Simulation summary

| Compound | System | Theory | Remark | Lower bound on log10 of the ratio of uptake rates, Mo(110) to Si3N4, at 550 °C | Upper limit of log10 of the uptake rate on Mo(110) over that on Si3N4 at 550 °C |
|---|---|---|---|---|---|
| bare Mo(110) versus amorphous Si3N4 with 4.3 NH2 and 4.3 NH per nm² | initial uptake of MoCl5 after the inhibitor 2,2,6,6-tetramethyl-3,5-heptanedione (enol) (100 Pa; a full layer wherever it stays), precursor at 10 Pa | transition-state theory on rev-vdW-DF2//r2SCAN+rVV10 (no better than guessing on published processes) | this method missed its lab check on sticking probabilities; first steps on ideal surfaces, not a film's selectivity; one patch of a glass that a learned potential made; the limits are for a further step that takes 1 s or no time; the slab has a lower form; this approach missed its lab check on selectivity; uptake on Mo(110) may be too high; uptake on Si3N4 may be too high | 0.4 | 1.4 |